Computed values

Formula; Space group; System; Functional; Cell spin magnetic moment [μ_B]; Largest local magnetic moment (spin contribution) [μ_B]
NaFeF3 (sodium iron trifluoride); Cmcm; Li_i^0 defect, 30-atom host supercell; GGA-PBE; 23; 3.284